DFT results

crystal; theory; remark; hopping diffusion barrier in the easiest direction [eV]; barrier for exchange with a surface atom [eV]
a single Cu adatom on two layers of pseudomorphic Co on Cu(100); DFT-PBEsol; "not checked against measurements; the added element's arrangement is assumed"; 0.504; 1.022